| crystal | symmetry | system | method | remark | result | experiment |
|---|---|---|---|---|---|---|
| Ga2AlAsSb2 | P3m1 | neutral Sb vacancy (next to 3 Al and 1 Ga), 24-atom cell, from the pure elements | DFT (LDA) | doubtful: it includes the strain energy of another functional's geometry | formation energy 3.23 eV | - |
| BAs | P6₃/mmc, No. 194 | atomically thin sheet, 4 layers | optB88-vdW | - | electron affinity (EA) 4.98 eV | - |
| SbI₃Cl₈ | P-1, No. 2 | O at the Cl position (O_Cl) (site 2 of 4), 1 in 24 | r2SCAN+D3(BJ)-ATM | doubtful: it includes the strain energy of another functional's geometry | substitution energy E_sub 1.08 eV | - |
| KAsF₆ | R-3, No. 148 | (11-20) slab, 7.4 Å film | DFT-r2SCAN | - | electron affinity (EA) 3.63 eV | - |
| ordered Al₀.₅Ga₀.₅Te₀.₅Se₀.₅ | P3m1, No. 156 | - | r2SCAN+D4 | doubtful | electron effective mass m* 0.18 m_0 | - |
| LaZr₃Si₄ | Pm, No. 6 | under -0.75% of biaxial strain in the (001) plane (on the ordered crystal's own axes) | DFT-PBE | - | D(E) averaged from about 0.4 eV below to about 0.4 eV above EF 0.469 states/eV per atom | - |
| body-centered tetragonal In | - | (101) slab, 16.2 Å film | DFT-PBE | - | surface formation energy 0.34 J/m2 | In (I4/mmm): mean surface energy 0.63 J/m² (generally measured just below the melting point) |
| TiTaSiGe | Cm, No. 8 | - | DFT-PBE | - | lattice parameter along the a axis 8.940 Å; b-axis length 3.561 Å; c 4.709 Å; density ρ 8.522 g/cm3; average distance from each atom to its closest neighbor 2.593 Å; angle between the a and c axes of the conventional cell 121.1 deg | - |
| hexagonal GeO₂ | - | - | DFT-PBE | - | lattice parameter along the a axis 5.088 Å; c 5.766 Å; density ρ 4.031 g/cm3; average distance from each atom to its closest neighbor 1.766 Å; average nearest-neighbor distance around Ge (CN = 4) 1.768 Å | a = 4.987, c = 5.652 Å (α-quartz type, 299 K), density 4.228 g/cm³ (hexagonal, α-quartz type) |
| ordered Sn₀.₅Ge₀.₅Bi₂Te₄ | C2/m, No. 12 | atomically thin sheet, 1 layer | PBE0@PBE | - | electron affinity (EA) 3.84 eV | - |
| Hf₂ZrSe₄Te₂ | C2/m, No. 12 | - | optB88-vdW | doubtful: it includes the strain energy of another functional's geometry | ΔEf -1.25 eV atom⁻¹ | - |
| Hg₂P₃Cl | C2/c, No. 15 | (001) slab, 15.0 Å film | DFT-PBE | doubtful: a missing or small moment may come from starting with too little spin, or none | E_vac − EF 5.06 eV | - |